Computed values

clean W(110), tetrakis(ethylmethylamido)hafnium adsorbed, 1.13 nm² cell, gas at 10 Pa by transition-state theory on r2SCAN+rVV10 (remark: crowded by its periodic images) → log10 of the equilibrium fractional coverage by the intact molecule, ignoring reactions (250 °C) 0.0
clean Ru(0001), HfCl4 adsorbed on a full inhibitor layer of trichloro(propyl)silane (bound by Si(nPr)Cl3 → SiC3H7Cl* + 2 Cl*; 1.3 per nm²), 1.57 nm² cell, gas at 10 Pa by transition-state theory on optB88-vdW//r2SCAN+rVV10 (remark: not checked against measurements; the inhibitors move aside, over an unknown barrier; with estimated vibrations) → log10 of the equilibrium fractional coverage by the intact molecule, ignoring reactions (250 °C) 0.0
methylated amorphous SiO2 (a model of SiOCH), with 2.8 Si-CH3 and 1.4 OH per nm², trimethoxy(phenyl)silane adsorbed, 1.45 nm² cell, gas at 10 Pa by transition-state theory on ωB97M-V//r2SCAN+rVV10 (remark: not checked against measurements; one patch of a glass that a learned potential made; the slab may have a lower form) → log10 of the equilibrium fractional coverage by the intact molecule, ignoring reactions (250 °C) -4.8
amorphous Si3N4 with 4.3 NH2 and 4.3 NH per nm², SiH3(NSi2H6) adsorbed, 1.16 nm² cell, gas at 10 Pa by transition-state theory on optB88-vdW//r2SCAN+rVV10 (remark: not checked against measurements; one patch of a glass that a learned potential made; the slab has a lower form) → log10 of the equilibrium fractional coverage by the intact molecule, ignoring reactions (250 °C) -6.4
clean Cu(111), tetrakis(ethylmethylamido)hafnium adsorbed on a full inhibitor layer of acetylacetone (enol) (bound by Hacac → C5H7O2* + ½ H2; 2.7 per nm²), less one molecule per cell,, 1.48 nm² cell, gas at 10 Pa by transition-state theory on r2SCAN+rVV10 (remark: not checked against measurements; with estimated vibrations) → log10 of the equilibrium fractional coverage by the intact molecule, ignoring reactions (250 °C) -6.2
bare Mo(110), H2 adsorbed on a full inhibitor layer of benzenethiol (bound by PhSH → C6H5* + S* + ½ H2; 2.0 per nm²), 1.54 nm² cell, gas at 10 Pa by transition-state theory on optB88-vdW//r2SCAN+rVV10 (remark: r2SCAN+rVV10 missed its lab check on layers' densities and losses) → log10 of the equilibrium fractional coverage by the intact molecule, ignoring reactions (250 °C) -7.5
amorphous HfO2 with 6.7 OH per nm², H2O adsorbed on a full inhibitor layer of butanethiol (bound by BuSH + OH* → C4H9S* + H2O; 3.3 per nm²), 1.19 nm² cell, gas at 10 Pa by transition-state theory on HSE06-D3(BJ)//r2SCAN+rVV10 (remark: r2SCAN+rVV10 missed its lab check on layers' densities and losses; one patch of a glass that a learned potential made) → log10 of the equilibrium fractional coverage by the intact molecule, ignoring reactions (250 °C) -7.2
dimerized Si(100)-(2×1) surface saturated with one H atom per dimer atom, dicarbonyl(methylcyclopentadienyl)(nitrosyl)molybdenum adsorbed, 1.18 nm² cell, gas at 10 Pa by transition-state theory on optB88-vdW//r2SCAN+rVV10 (remark: not checked against measurements) → log10 of the equilibrium fractional coverage by the intact molecule, ignoring reactions (250 °C) -7.6
clean Co(0001), tricarbonyl(trimethylenemethane)ruthenium adsorbed on a full inhibitor layer of acetic acid (bound by AcOH → C2H3O2* + ½ H2; 6.8 per nm²), 1.47 nm² cell, gas at 10 Pa by transition-state theory on optB88-vdW//r2SCAN+rVV10 (remark: not checked against measurements; with estimated vibrations) → log10 of the equilibrium fractional coverage by the intact molecule, ignoring reactions (250 °C) -8.9
Si0.5Ge0.5(100)-(2×1), with one Cl on each dimer atom, methylsilane adsorbed, 1.22 nm² cell, gas at 10 Pa by transition-state theory on HSE06-D3(BJ)//r2SCAN+rVV10 (remark: not checked against measurements; one random arrangement of the alloy) → log10 of the equilibrium fractional coverage by the intact molecule, ignoring reactions (250 °C) -8.7
bare TiN(100), MoCl5 adsorbed on a full inhibitor layer of 1,3-dimethylimidazol-2-ylidene (bound by IMe → C5H7N2* + ½ H2; 3.4 per nm²), 1.78 nm² cell, gas at 10 Pa by transition-state theory on optB88-vdW//r2SCAN+rVV10 (remark: not checked against measurements; with estimated vibrations) → log10 of the equilibrium fractional coverage by the intact molecule, ignoring reactions (400 °C) 0.0
amorphous Al2O3 with 7.2 OH per nm², tricarbonyl(trimethylenemethane)ruthenium adsorbed on a full inhibitor layer of acetylacetone (enol) (bound by Hacac + OH* → C5H7O2* + H2O; 3.6 per nm²), 1.11 nm² cell, gas at 10 Pa by transition-state theory on optB88-vdW//r2SCAN+rVV10 (remark: not checked against measurements; one patch of a glass that a learned potential made; the slab has a lower form; with estimated vibrations) → log10 of the equilibrium fractional coverage by the intact molecule, ignoring reactions (250 °C) -7.5